Calculated properties

Q: What does PBE0-D3(BJ)//ωB97X-D3(BJ) give for the gas-phase silylation Cu(Me-amd) + Si2H6 → Cu(SiH3) + SiH3N(C(CH3)(NCH3))(CH3) (Me-amd: N,N'-dimethylacetamidinate) (remark: not checked against measurements)?
A: The enthalpy change of the reaction at 298 K is -61.6 kJ/mol.

Task: estimate the r2SCAN+rVV10//PBE0-D3(BJ) result for the gas-phase reaction Ti(CH3)2Cp2 → TiCp2 + C2H6 (remark: not checked against measurements).
Answer: reaction enthalpy ΔrH at T = 298 K 36.6 kJ/mol

Q: What does CCSD(T)//PBE0-D3(BJ) give for the gas-phase reaction TiCp(NMe2)3 + HF → TiF(NMe2)3 + CpH (remark: not checked against measurements)?
A: The reaction enthalpy ΔHr at T = 298 K is -40.0 kJ/mol.

Q: What does RPBE//PBE0-D3(BJ) give for the gas-phase reaction AlH2(CH3O) → AlH2 + CH3O (remark: not checked against measurements)?
A: The reaction enthalpy ΔrH at T = 298 K is 423.9 kJ/mol.

Task: estimate the CCSD(T)//PBE0-D3(BJ) result for the gas-phase reaction SnMe3(NEt2) → SnMe3(NHEt) + C2H4 (remark: not checked against measurements).
Answer: reaction enthalpy ΔHr at T = 298 K 73.9 kJ/mol

Q: What does rev-vdW-DF2//PBE0-D3(BJ) give for the gas-phase reaction RhH(PF3)4 → RhH(PF3)3 + PF3 (remark: not checked against measurements)?
A: The reaction enthalpy ΔrH at T = 298 K is 115.0 kJ/mol.

Q: What does ωB97M-V//PBE0-D3(BJ) give for the gas-phase reaction CH3NC(CH3)NCO → CH3NCCH2 + NHCO (remark: not checked against measurements)?
A: The reaction enthalpy ΔrH at T = 298 K is 117.4 kJ/mol.

Task: estimate the ωB97M(2)//PBE0-D3(BJ) result for the gas-phase reaction TiCp2Me2 + H2 → TiCpHMe2 + CpH (remark: not checked against measurements).
Answer: reaction enthalpy ΔHr at T = 298 K 189.2 kJ/mol

Q: What does PBE0-D3(BJ) give for the gas-phase reaction Mo(NEtMe)4 → Mo(NHMe)(NEtMe)3 + C2H4 (remark: not checked against measurements)?
A: The reaction enthalpy ΔHr at T = 298 K is 102.2 kJ/mol and the ΔS(298 K, 1 bar) for the reaction is 182 J/(mol K).

Q: What does r2SCAN+rVV10//PBE0-D3(BJ) give for the gas-phase reaction SiCl3N(C(CH3)(NCH(CH3)2))(CH(CH3)2) → SiCl3N(C(CH3)(NCHCH3))(CH(CH3)2) + CH3 (remark: not checked against measurements)?
A: The reaction enthalpy ΔrH at T = 298 K is 279.5 kJ/mol.

Q: What does PBE0-D3(BJ)//ωB97X-D3(BJ) give for the gas-phase ligand exchange Mo(CH2CHCH2)Cp(CO)2 + AlH3 → MoH(CH2CHCH2)(CO)2 + AlH2Cp (remark: not checked against measurements)?
A: The enthalpy change of the reaction at 298 K is 195.1 kJ/mol.

Task: estimate the rev-vdW-DF2//PBE0-D3(BJ) result for the gas-phase reaction Al(CH3O)I2 → AlI2 + CH3O (remark: not checked against measurements).
Answer: reaction enthalpy ΔrH at T = 298 K 422.7 kJ/mol

Q: What does CCSD(T)//PBE0-D3(BJ) give for the gas-phase reaction Sb(OtBu)3 + NH3 → Sb(NH2)(OtBu)2 + tBuOH (remark: not checked against measurements)?
A: The reaction enthalpy ΔHr at T = 298 K is 38.6 kJ/mol.

Q: What does ωB97M-V//PBE0-D3(BJ) give for the gas-phase reaction Al(CH3CH(CH3)O)Cl2 → Al(CH3CHO)Cl2 + CH3 (remark: not checked against measurements)?
A: The reaction enthalpy ΔrH at T = 298 K is 366.5 kJ/mol.

Task: estimate the ωB97M-V//ωB97X-D3(BJ) result for the insertion reaction MoOF4 + SiF2 → MoO(SiF3)F3 in the gas phase (remark: this method missed its lab check on transition metals' reaction enthalpies).
Answer: enthalpy change of the reaction at 298 K -166.5 kJ/mol, free enthalpy of reaction ΔrG at 100 °C and 1 bar -108.6 kJ/mol, free enthalpy of reaction ΔrG at 200 °C and 1 bar -92.5 kJ/mol, free enthalpy of reaction ΔrG at 300 °C and 1 bar -76.4 kJ/mol and free enthalpy of reaction ΔrG at 400 °C and 1 bar -60.4 kJ/mol

Task: estimate the CCSD(T)//ωB97X-D3(BJ) result for the gas-phase ligand exchange SnCl4 + SiH3N(CH3)2 → Sn(N(CH3)2)Cl3 + SiH3Cl (remark: not checked against measurements).
Answer: enthalpy change of the reaction at 298 K 15.1 kJ/mol

Q: What does r2SCAN+rVV10//PBE0-D3(BJ) give for the gas-phase reaction AlCpI2 → AlCp + I2 (remark: not checked against measurements)?
A: The reaction enthalpy ΔrH at T = 298 K is 317.6 kJ/mol.

Q: What does ωB97M-V//ωB97X-D3(BJ) give for the gas-phase protolysis WCl6 + HI → WCl5I + HCl (remark: this method missed its lab check on transition metals' reaction enthalpies)?
A: The enthalpy change of the reaction at 298 K is 15.8 kJ/mol, the free enthalpy of reaction ΔrG at 100 °C and 1 bar is 10.9 kJ/mol, the free enthalpy of reaction ΔrG at 200 °C and 1 bar is 9.9 kJ/mol, the free enthalpy of reaction ΔrG at 300 °C and 1 bar is 8.9 kJ/mol and the free enthalpy of reaction ΔrG at 400 °C and 1 bar is 8.0 kJ/mol.

Q: What does r2SCAN-D4//PBE0-D3(BJ) give for the gas-phase reaction Rh(CH2CHCH2)3 → RhH(CH2CHCH2)2 + CH2CCH2 (remark: not checked against measurements)?
A: The reaction enthalpy ΔrH at T = 298 K is 183.4 kJ/mol.

Task: estimate the r2SCAN-D4//PBE0-D3(BJ) result for the gas-phase reaction Al(CH3CH(CH2)CH3)2I → AlH(CH3CH(CH2)CH3)I + CH3C(CH2)CH3 (remark: the same calculation in ωB97M-V missed its lab check).
Answer: reaction enthalpy ΔrH at T = 298 K 112.0 kJ/mol

Q: What does CCSD(T)//PBE0-D3(BJ) give for the gas-phase reaction WO2Br2 → WOBr2 + O (remark: not checked against measurements; a ground state's spin is unsure)?
A: The reaction enthalpy ΔrH at T = 298 K is 678.8 kJ/mol.

Q: What does ωB97M-V//PBE0-D3(BJ) give for the gas-phase reaction SiH3Cl → SiH2 + HCl (remark: not checked against measurements)?
A: The reaction enthalpy ΔrH at T = 298 K is 309.1 kJ/mol.

Task: estimate the ωB97M-V//ωB97X-D3(BJ) result for the gas-phase reaction HfCl4 + SiH(NH2)3 → HfHCl3 + SiCl(NH2)3 (second reactant: a molecular model of a hydride on nitride; surface modeled: silicon nitride) (remark: not checked against measurements; the pair has a much lower bound form, so the molecule may stay on the site instead).
Answer: enthalpy change of the reaction at 298 K 77.4 kJ/mol, free enthalpy of reaction ΔrG at 100 °C and 1 bar 72.4 kJ/mol, free enthalpy of reaction ΔrG at 200 °C and 1 bar 70.7 kJ/mol, free enthalpy of reaction ΔrG at 300 °C and 1 bar 69.0 kJ/mol and free enthalpy of reaction ΔrG at 400 °C and 1 bar 67.1 kJ/mol

Q: What does PW6B95-D3(BJ)//ωB97X-D3(BJ) give for the formation of RhH(SiH3)Cl3 from RhCl3 and SiH4 by gas-phase oxidative addition (remark: the same calculation in ωB97M-V missed its lab check on transition metals' reaction enthalpies; a ground state's spin is unsure; a species has a lower, rearranged form; the bond is only partly broken in the product)?
A: The enthalpy change of the reaction at 298 K is -70.3 kJ/mol.